Calculated properties

NaIn3Sb2Te2 (space group P-4m2) by DFT (PBEsol) → heat of formation -0.28 eV per atom
Li5AsO5 (space group C2/m) by r2SCAN meta-GGA → heat of formation -2.02 eV per atom
Ti2Fe (space group Fd-3m) by DFT (PBEsol) → heat of formation -0.24 eV per atom
BaTaO3 (space group Pm-3m) by r2SCAN meta-GGA → heat of formation -3.17 eV per atom
RbTaBr3 (space group P63/mmc) by r2SCAN meta-GGA → heat of formation -1.20 eV per atom
Ti2Fe2Rh2AlGa (space group P-4m2) by WC → heat of formation -0.73 eV per atom
PdAg3Au3In5 (space group P3m1) by r2SCAN meta-GGA → heat of formation -0.09 eV per atom
Mg2BeCd2HgTe6 (space group Pm) by PET-OMat-S (machine-learned potential) → heat of formation -0.50 eV per atom
W2Fe3P (space group P63/mmc) by PET-OMat-S (machine-learned potential) → heat of formation -0.23 eV per atom
Sn2PbBi2 (space group I4/mmm) by DFT (PBEsol) → heat of formation 0.07 eV per atom
Ti3Al3CN5 (space group P3m1) by DFT (PBEsol) → heat of formation -1.42 eV per atom
As4Al2NSb5 (space group Pm) by r2SCAN meta-GGA → heat of formation 0.25 eV per atom
Ir7Ge (space group Fm-3m) by DFT (PBEsol) → heat of formation -0.01 eV per atom
HfMnAu6 (space group C2/m) by PET-OMat-S (machine-learned potential) → heat of formation -0.28 eV per atom
TiCrP8 (space group C2) by LAK (remark: doubtful: it includes the strain energy of another functional's geometry) → heat of formation -0.28 eV per atom
V4Mo3 (space group I4/mmm) by PET-OMAD-S (machine-learned potential) → heat of formation -0.10 eV per atom
NaLi3Nb4O12 (space group Im-3m) by r2SCAN meta-GGA → heat of formation -2.69 eV per atom
NbSnSe4 (space group C2/m) by rev-vdW-DF2 → heat of formation -0.55 eV per atom
CdMg4Se3Te2 (space group Cm) by AM05 → heat of formation -0.93 eV per atom
Ru2As2TeSe (space group P-1) by r2SCAN meta-GGA → heat of formation -0.50 eV per atom
Sn3ZrO (space group Pm-3m) by MACE-MPA-0 (machine-learned potential) → heat of formation -0.53 eV per atom
Au7Pt2 (space group P-31m) by DFT-LDA (remark: doubtful: it includes the strain energy of another functional's geometry) → heat of formation 0.05 eV per atom
TaCoNiGa (space group F-43m) by BLYP → heat of formation -0.23 eV per atom
AgCuCd4 (space group C2/m) by PET-OMat-S (machine-learned potential) → heat of formation 0.01 eV per atom
AlBiSe (space group P21/m) by r2SCAN+rVV10 (remark: doubtful: it includes the strain energy of another functional's geometry) → heat of formation -0.49 eV per atom
BaSrPBr (space group R3m) by PET-OMat-S (machine-learned potential) → heat of formation -1.63 eV per atom
FeAl6Ge2 (space group P-62m) by r2SCAN meta-GGA → heat of formation -0.03 eV per atom
Sc5PdAl4 (space group P4/mmm) by PET-OMat-S (machine-learned potential) → heat of formation -0.54 eV per atom
Ni2AuAgIn2 (space group Amm2) by MACE-MPA-0 (machine-learned potential) → heat of formation -0.08 eV per atom
TaMoAsBi (space group Imm2) by DFT (PBEsol) → heat of formation 0.17 eV per atom
NbW3S2Se6 (space group P-6m2) by DFT-LDA (remark: doubtful: it includes the strain energy of another functional's geometry) → heat of formation -0.73 eV per atom
Al6BSb7 (space group R3m) by DFT (PBEsol) → heat of formation 0.05 eV per atom